Task: estimate the r²SCAN, from the optical spectrum result for MgGaGe in P4/nmm.
Answer: free-carrier plasma frequency ωp 7.23 eV

Q: What does r2SCAN give for Sn4As3 in #166?
A: The net spin moment is 0.00 μ_B/atom.

Task: estimate the HSE06 result for Hg3(SO4)S2 in #8.
Answer: calculated electronic band gap 2.87 eV

Task: estimate the r2SCAN result for Li4AgB4 in #164.
Answer: net spin moment 0.00 μ_B/atom

Task: estimate the PBEsol, fully quasi-harmonic result for KBa2SbO in #123.
Answer: fully quasi-harmonic average linear thermal expansivity at 300 K using the PBEsol functional 24.0 ppm/K

Q: What does r2SCAN give for Li2CaF4 in #139?
A: The calculated electronic band gap is 7.75 eV.

Q: What does r²SCAN+rVV10 give for Na2Li3Hg2Bi5 in #107?
A: The bandwidth of hyperbolic dispersion is 0.36 eV, the CIELAB a* is 1, the smallest principal value of ħω_p is 1.54 eV, the LSPR quality factor −ε′/ε″ (λ = 633 nm) is 2.21, the reflectance at 633 nm is 70 % and the visible light transmission (VLT) at 10 nm film thickness is 50 %.

Task: estimate the r2SCAN result for CuBeAlTe3 in I-42d.
Answer: V/N 25.8 Å³ per atom